Computed values

crystal & system & method & remark & result \\
\hline
Zn_Hf near the a-HfO$_{2}$/a-InGaZn$_{4}$O$_{7}$ interface & 5.9 Å from interface 1 in a-HfO$_{2}$, coordinated by 6 O & HSE06 & one site in one model; a metastable level; includes a wider rearrangement of the stack; involves a charge at which the stack's own anions bond to each other; not converged with the cell's size; this method missed its lab check & transition level above valence band of amorphous InGaZn4O7 (0/-1) 2.24 eV; transition level below conduction band of amorphous InGaZn4O7 (0/-1) 0.23 eV; transition level above valence band of amorphous HfO2 (0/-1) 2.12 eV; transition level below conduction band of amorphous HfO2 (0/-1) 3.44 eV \\
W_Zn near the a-Al$_{2}$O$_{3}$/a-InGaZn$_{4}$O$_{7}$ interface & d$_{int}$ = 0.0 Å (in a-Al$_{2}$O$_{3}$, from interface #1) & HSE06 & one site in one model; this method missed its lab check & transition level above valence band of amorphous InGaZn4O7 (+4/+3) 1.76 eV \\